First-principles data

Task: estimate the r2SCAN result for V_O with 2 N substituting for 2 adjacent O, near the amorphous HfO2/amorphous SiO2 interface (1.2 Å from interface 1 on the amorphous HfO2 side) (remark: one site in one model; a metastable level in HSE06; a nearby site is lower; a lower state of another sort isn't counted; the same calculation in HSE06 missed its lab check).
Answer: ε(+1/0) − E_VBM, a-HfO2 0.91 eV